cubic potassium tantalate, lead replacing potassium (Pb_K), 1 in 8
functional: HSE06
calculated widest gap near the Fermi level: 3.591 eV
calculated gap between filled and empty levels: 0.000 eV
experiment: undoped KTaO3 (perovskite, Pm-3m): band gap = 3.5 eV

perovskite potassium vanadium trifluoride, neutral fluorine monovacancy (v_F), 40-atom cell
functional: r2SCAN+rVV10
remark: not the ground state
net spin moment of the cell: 25 μB
largest spin moment on one atom: 2.462 μB